First-principles data

Q: What does ωB97M-V/C-PCM//B3LYP-D4 give for the aqueous oxidation of the In-P bond of In(OH)2(H2O)-PH2 (a cluster model of InP) by H2O2 (no further explicit waters, etchant at 1 mol/L, multistep oxidation) (remark: this method missed its lab check; the change with temperature is unreliable; B3LYP-D4 and ωB97M-V disagree, so the saddle may be misplaced; probably too high, as this functional overestimates saddles with a long O-O bond; the metal has fewer neighbors than in many solids, so may react far more easily than its film; the metal may hold too few waters; ωB97M-V's barriers on metals are below measured ones)?
A: The log₁₀(k_TST/s⁻¹) per bond (80 °C, [etchant] = 1 M) is -6.4.

Task: estimate the PBE0-D3(BJ)/SMD//B3LYP-D4 result for the aqueous cleavage of the Sn-O bond of Sn(CH3)2(OH)-OSn(OH)2CH3 (a cluster model of a tin-oxo resist) by HF2⁻ (3 additional explicit water molecules, 1 M etchant, pathway in which the metal first binds the incoming group) (remark: this method missed its lab check; the change with temperature is unreliable; the metal has fewer neighbors than in many solids, so may react far more easily than its film; the metal may hold too few waters; ωB97M-V's barriers on metals are below measured ones; forms with a further bridge, which can be much lower, were left out).
Answer: log₁₀(k_TST/s⁻¹) per bond (80 °C, [etchant] = 1 M) 7.0

Q: What does LC-ωPBE-D3(BJ)/SMD//B3LYP-D4 give for Sc-N bond breaking by acid hydrolysis (H3O⁺, aqueous) in the ScF2(H2O)-NHSc(OH)2(H2O) cluster model of ScN (3 additional explicit water molecules, 1 M etchant, hydrolysis) (remark: this method missed its lab check; the change with temperature is unreliable; the metal has fewer neighbors than in many solids, so may react far more easily than its film; the metal may hold too few waters; ωB97M-V's barriers on metals are below measured ones; forms with a further bridge, which can be much lower, were left out)?
A: The log₁₀(k_TST/s⁻¹) per bond (80 °C, [etchant] = 1 M) is 4.2 and the log₁₀(k_TST/s⁻¹) per bond (160 °C, [etchant] = 1 M) is 5.5.

Q: What does DLPNO-CCSD(T)/CBS//B3LYP-D4 plus ωB97M-V/SMD solvation give for the aqueous cleavage of the Si-O bond of Si(OH)2F-OSi(OH)3 (a cluster model of SiO2) by F⁻ (1 further explicit water, etchant at 1 mol/L, associative path) (remark: this method missed its lab check; the change with temperature is unreliable; with so few waters the barrier may be far off)?
A: The log₁₀(k_TST/s⁻¹) per bond (80 °C, [etchant] = 1 M) is 3.2.